Within PET-OMat-S (machine-learned potential), simple cubic As is found to have a bulk modulus K of 78 GPa. In experiments on As (R-3m), the bulk modulus is 63.1 GPa (298 K). Pb3S2Se (P2/m) was studied in DFT-LDA, where its formation energy equals -0.58 eV/atom. Within GFN1-xTB (tight binding), W3MoS4Se4 (Pm) (+1.5% axial strain along [010] at fixed cross-section) is found to have a hole effective mass m_h* harmonically averaged over directions of 0.743 m0, an E_strain of 2.145 meV per atom and a uniaxial stress (tension positive) of 2.512 GPa. Within r2SCAN meta-GGA, PbMn2SeTe2 (Imm2) is found to have a net magnetization of 1.67 μB/atom.